rev-vdW-DF2//r2SCAN+rVV10 gives the etch step (*Si)2(*SiH)CH + H(g) → (*Si)(*SiH)CH2 + *Si• (H• breaking the C-Si back bond, from the C side; C in place of the reacting Si atom) on H-terminated Si(100)-(2×1) (one H per dimer atom) (1.18 nm² cell) (remark: not checked against measurements) an energy change on forming the product from the separated reactants of -1.58 eV.
RPBE at r2SCAN's lattice gives a pair made of a substitutional sulfur impurity at the carbon site and an interstitial nitrogen atom in 4H-silicon carbide (4H polytype, charge +1, C1 symmetry, local vibrational mode: the highest of 2 found about its light atoms, an asymmetric C-N-Si stretch) a harmonic wavenumber ν̃ of 1288 cm^-1.
rev-vdW-DF2 gives an ordered monolayer of the carboxylic acid C12H24O3 (R-COOH → RCOO* + ½ H2, R = 11-hydroxyundecyl) on pristine (111) facet of Ni (5.5 molecules per nm², 2 per cell) a N_gauche in the tails of 0 per cell, an average number of bonds to the surface of 2 per molecule and an average adsorbate–substrate bond length d(O–Ni) of 1.95 Å.
r2SCAN predicts that a substitutional bismuth impurity at the niobium site in B-niobium pentoxide has a no. of unpaired electrons for defect charge +1 of 1, a no. of unpaired electrons for defect charge 0 of 0.0 and a no. of unpaired electrons for defect charge -2 of 0.0.
LDA gives CuLaP2Se6 monolayer, CuInP2S6 structure type (in a form with the mobile ion in the middle plane, moved towards the other metal, on the polar form's lattice) (remark: not checked against measurements) a total energy referenced to the polar configuration of 135.45 meV per 10-atom cell.
r2SCAN ΔSCF on r2SCAN+rVV10 geometries gives a C atom (in C4F5; bonded to F and 2 C, and to Ga of the surface) of reacted hexafluorobutadiene (split into F (on Ga) and C4F5 (on Ga and O)) on pristine β-Ga2O3(010) (coverage 0.73 per nm²) (remark: its lab check passed, but had no case like this; the surface is metastable, as it has a lower form; other products may be lower) a C 1s binding energy (referenced to the vacuum level of the adsorbate-free surface, calibrated to one measured line) of 292.54 eV.
r2SCAN molecular dynamics gives the recoil ejection of ZnF from the surface of fluorinated wurtzite ZnO(0001), with 5.6 bridging F per nm² (kick along the outward normal to the group ZnF as a whole with ligands that it shared with its neighbours, which has 3 Zn-O, 1 Zn-F and 2 F-Zn bonds to the surface and whose Zn lies 1.10 Å below the highest atom, 1.08 nm² cell at 0 K, one trajectory after a recoil of 6.233 eV, the departing fragment being the kicked atoms with any ligands that hung on them, less any that have broken away) (remark: may be off, as the trajectory didn't conserve energy well) a sphere-projected magnetic moment of the leaving fragment at 14.95 fs of 0.00 μ_B, a sphere-projected magnetic moment of the leaving fragment at 31.02 fs of 0.00 μ_B, a sphere-projected magnetic moment of the leaving fragment at 51.93 fs of 0.00 μ_B, a sphere-projected magnetic moment of the leaving fragment at 75.93 fs of 0.00 μ_B, a sphere-projected magnetic moment of the leaving fragment at 111.93 fs of 0.00 μ_B and a sphere-projected magnetic moment of the leaving fragment at 150.93 fs of 0.00 μ_B.
r2SCAN gives Co migration by the vacancy mechanism in TaN (P-62m) (on Ta's site, paired with a vacancy of Ta) a QTAIM charge of Co in the ground-state configuration of 0.60 e, a magnetic moment of Co in the lowest-energy state of 1.90 μ_B, a relaxation volume in the lowest-energy state of -5.8 Å³ and a shortest Co-N distance in the lowest-energy state of 2.02 Å.
r2SCAN+rVV10//rev-vdW-DF2 predicts that the H adatom on Cp-covered Ru(10-15) (1.8 Cp nm⁻²) (1.69 nm² cell) (remark: the same calculation in rev-vdW-DF2 missed its lab check on clean surfaces) has an energy of formation from H2(g) of -0.76 eV.
HSE06 predicts that Ga on Si's site near the interface of SiO2 on the polar faces of Al0.25Ga0.75N (2.0 Å into the amorphous SiO2 from interface 2, the N face, (000-1), of Al0.25Ga0.75N against SiO2, at a site bonded to 1 N + 3 O) (remark: one site in one model) has a net spin moment, q = -1 of 0.00 μ_B, a shortest interatomic distance from the Ga atom to a bonded neighbour, O, charge state -1 of 1.793 Å and an IAO-based partial atomic charge on Ga at total charge -1 of 1.10 e.
HSE06 predicts that H_O in a-InYO (In:Y = 5:1) (remark: a learned potential made the glass; not checked against measurements; the RPA puts such levels lower in energy; some of its traps are shallow in r2SCAN, and may ionise in a larger cell) has a σ[ε(+1/-1)], site-to-site of 0.25 eV and a σ of ε(+1/-1) over sites, after any downhill hop at each charge of 0.24 eV.
rev-vdW-DF2//r2SCAN+rVV10 gives the reaction O-H* + GaCl3 → O-GaCl2* + HCl (first ligand exchange) on α-cristobalite SiO2(101) at a hydroxyl coverage of 4.9 nm⁻² (one OH per silanol Si) (1.63 nm² cell) (remark: r2SCAN+rVV10 missed its lab check on barriers) a transition-state energy above the adsorbed reactants of 0.78 eV, an energy of the transition state with respect to the infinitely separated reactants of -0.35 eV and a backward activation energy from the adsorbed product complex of 0.40 eV.